According to r²SCAN+rVV10, a 5-layer stack of WSe2 in AbA CaC AcA CaC AcA stacking (stacking sequence read from the bottom up, capital letters denote anions) (remark: not checked against measurements) has a change in average atomic-site electrostatic potential from layer 4 to layer 5 (numbered from the bottom up) of -7.2 mV and a transferred electron density Δn from layer 4 (lower) to layer 5 (upper) of 0.10 ×10¹² cm⁻².
At the r²SCAN+rVV10 level, the AbA BaB AbA BaB AbA stacking polytype of 5-layer MoS2 (stacking sequence read from the bottom up, capital letters denote anions) (remark: not checked against measurements) shows a change in average atomic-site electrostatic potential from layer 4 to layer 5 (numbered from the bottom up) of -7.5 mV and a transferred electron density Δn from layer 4 (lower) to layer 5 (upper) of 0.07 ×10¹² cm⁻².